TlAlBi₂ [#123] was studied in PBEsol (remark: without LO-TO splitting), where its highest phonon wavenumber at q = 0 (without LO–TO splitting) equals 102 cm^-1.
HfZrO₄ (HZO) [#59] (-0.8% uniaxial strain along [001]) was studied in PBEsol, where its computed minimum vertical band gap equals 4.067 eV.
alpha-hafnium was studied in PBE (remark: doubtful), where its ⟨v_F⟩ equals 3.631 10⁵ m/s.
Ge₄Si₃C [#156] was studied in PET-MAD-S 1.6 (machine-learned potential), where its formation energy per atom equals 0.3 eV per atom.